Calculated properties

Task: estimate the r²SCAN result for CrHf2N3 in Immm, no. 71.
Answer: unit-cell parameter a 3.125 angstrom, unit-cell parameter b 4.481 angstrom, c-axis lattice parameter 9.360 angstrom, density 11.43 g/cm3, average nearest-neighbour interatomic distance 2.173 angstrom and minimum first-shell distance around Cr 2.174 angstrom

Task: estimate the rSCAN result for NaSbTe2 in R-3m, no. 166.
Answer: volume per atom 31.8 A^3/atom

Task: estimate the GGA-PBEsol result for ordered Sn0.25Ge0.5Si0.25S2 in P-4, no. 81.
Answer: modulus of rigidity (Hill average) 13.22 GPa, E_VRH 32.57 GPa, stiffness matrix element C11 38.08 GPa, stiffness matrix element C12 -0.74 GPa and stiffness matrix element C13 21.57 GPa

Task: estimate the evGW@r2SCAN result for F3KLi2 in I4/mmm, no. 139 (keeping the RbLi2F3 lattice).
Answer: computed band gap 12.39 eV

Q: What does DFT-LDA give for PtIn2 in Fm-3m (+1.2% biaxial strain in the (111) plane)?
A: The DOS within ~0.2 eV of EF is 0.371 states/eV per atom, the average vF is 11.52 10⁵ m/s, the E_strain is 2.371 meV/atom and the ⟨σ∥⟩ (tension positive) is 1.663 GPa.

Task: estimate the r²SCAN result for divanadium hydride in I41/amd, no. 141.
Answer: volume per atom 9.5 A^3/atom

Q: What does r²SCAN give for Ag2TeI4 in I4/m (-0.8% biaxial strain in the (100) plane)?
A: The lowest zone-centre optic mode frequency (negative when imaginary) is 33.30 cm⁻¹.

Task: estimate the GGA-PBEsol result for MgCd2Zn2S5 in Imm2.
Answer: computed minimum direct band gap 1.620 eV

Task: estimate the GFN1-xTB (tight binding) result for iridium (-2.25% uniaxial deformation along [111], cell otherwise fixed).
Answer: E_strain 8.579 meV/atom and uniaxial tensile stress (negative in compression) -8.882 GPa

Q: What does r²SCAN give for Ba2CN2Br2 in C2/m?
A: The computed minimum direct band gap is 4.470 eV.

Q: What does DFT-LDA give for ordered InP0.5As0.25Sb0.25 in P3m1, no. 156 ((0001)-plane biaxial strain: -1%)?
A: The E_strain is 2.188 meV/atom and the ⟨σ∥⟩ (tension positive) is -1.281 GPa.

Q: What does OFR2 give for wolframite-type gallium orthotantalate?
A: The E_f is -2.53 eV per atom.

Task: estimate the r²SCAN result for MgCd4Se5 in R3m (-2.4% biaxial strain in the (0001) plane).
Answer: E_strain 8.928 meV/atom and ⟨σ∥⟩ (tension positive) -2.133 GPa

Q: What does HSE give for AlRu2SiY in I4mm, no. 107 (remark: doubtful: it includes the strain energy of another functional's geometry)?
A: The E_f is -0.86 eV per atom.

Q: What does HSE give for ordered NbRhSb0.25As0.75 in P-43m, no. 215?
A: The DOS within ~0.4 eV of EF is 0.735 states/eV per atom.

Task: estimate the r2SCAN+rVV10 result for CaSr2Zn in P4mm, no. 99.
Answer: volume per atom 38.1 A^3/atom